DFT results

Within r2SCAN+rVV10, Pca21-phase HfO$_2$ with silicon on 6.25% of its cation sites and charge-uncompensated vacancies on 3.12% of its O sites (zero pressure, single Hf$_{30}$Si$_2$O$_{62}$ SQS realization, uniform (no nucleation or domain walls) switching via Pbcm with through-plane O displacement past the cations) (remark: not checked against measurements) is found to have a switching barrier of 192.5 meV per formula unit, an energy of the reversed state relative to the start, with the dopants left in place of 32.3 meV per formula unit and a spontaneous polarization (half the charge switched along c) of 77.7 μC/cm².
Within DFT (PBEsol), vacancy-compensated ZrO$_2$:Y (space group Pca21, 6.25 at.% Y on a cation basis, 1.56% of O sites empty, dopants filling neighboring cation planes ⊥ c in turn) (homogeneous switching, Pca2_1 → Pbcm → Pca2_1 with O crossing the cation planes, stress-free Zr$_{30}$Y$_2$O$_{63}$ cell) (remark: not checked against measurements) is found to have a switching barrier of 144.8 meV per formula unit, an energy of the reversed state relative to the start, with the dopants left in place of -0.1 meV per formula unit and a spontaneous polarization (half the charge switched along c) of 70.8 μC/cm².